Simulation summary

compound & space group & case & theory & remark & result \\
\hline
(112) Ag$_{2}$Cu$_{2}$O$_{3}$ surface & I4$_{1}$/amd, No. 141 & outermost layer a half layer of AgCuO$_{2}$, subsurface AgCuO, from the bulk band edges & r²SCAN & - & electron affinity 4.58 eV \\
RbSb2 & C2/m & As on Sb's site, site 4i at 0.43 0 0.18, in the growth that favours it most & r2SCAN+rVV10 with HSE06 band edges & - & defect formation energy at mid-gap 0.02 eV \\
Cu$_{2}$La$_{2}$O$_{2}$STe & P4mm, No. 99 & point defect H$_\text{i}$, in the growth that favours it most & r2SCAN with HSE06 band edges & - & defect formation energy at mid-gap 1.43 eV \\
BiZn2VO6 & P-1 & Mo on V's site & r2SCAN with HSE06 band edges & - & trap level E$_{t}$ − E$_{v}$ (+/0) 3.12 eV; trap depth E$_{c}$ − E$_{t}$ (+/0) 0.93 eV \\
Li$_{8}$Nb$_{2}$O$_{9}$ & P$\bar{1}$, No. 2 & point defect Cl$_\text{O}$, site 2i at 0.42 0.36 0.06 & r2SCAN with HSE06 band edges & further charges may be stable & emission bandwidth at 300 K for hole capture by a center of charge 0 0.69 eV \\
(10$\bar{2}$) Cr$_{2}$Cs$_{6}$O$_{7}$ surface & P2$_{1}$/c, No. 14 & outermost layer CsO, subsurface Cs, from the bulk band edges & r2SCAN+U & The ionisation energy lies outside the usual range, so it may be wrong & VBM depth below vacuum 1.29 eV \\
reidite (O$_{4}$SiZr) & I4$_{1}$/a, No. 88 & point defect V$_\text{Si}$, in the growth that favours it most & r2SCAN with HSE06 band edges & further charges may be stable & charge-state +4 formation energy (E$_{F}$ at the VB maximum) 3.61 eV; charge-state +3 formation energy (E$_{F}$ at the VB maximum) 2.82 eV; charge-state +2 formation energy (E$_{F}$ at the VB maximum) 3.45 eV; charge-state +1 formation energy (E$_{F}$ at the VB maximum) 4.78 eV; charge-state 0 formation energy (E$_{F}$ at the VB maximum) 6.63 eV; charge-state -1 formation energy (E$_{F}$ at the VB maximum) 8.47 eV \\
Zr10Si7 & P-31m & (0001) surface, ending in half a plane of Zr over Zr3Si3 & r²SCAN & - & isotropic surface stress f (tensile positive) 1.0 N/m \\